- Ru-Zn-Al compound Ru4ZnAl5 (P4/mmm, no. 123): DFT-r2SCAN imaginary part of the dielectric constant due to interband transitions at 0.5 eV 53, imaginary part of the dielectric constant due to interband transitions at 0.75 eV 41, imaginary part of the dielectric constant due to interband transitions at 1 eV 17, imaginary part of the dielectric constant due to interband transitions at 1.25 eV 12, imaginary part of the dielectric constant due to interband transitions at 1.5 eV 8.6, imaginary part of the dielectric constant due to interband transitions at 2 eV 13
- Ca-Sn compound CaSn5 (Immm, no. 71), tin-119 Mössbauer spectra: DFT-r2SCAN ⟨δ⟩ relative to CaSnO3 or SnO2 2.49 mm/s
- Cu4Zn5Si (copper zinc silicide) (C2/m, no. 12): DFT-r2SCAN minimum Cu–Si interatomic distance 2.39 Å, minimum Cu–Zn interatomic distance 2.47 Å
- TaPd5As (P4/mmm): DFT-r2SCAN As NQCC (absolute value) 68.3 MHz, highest As NQR frequency 34.2 MHz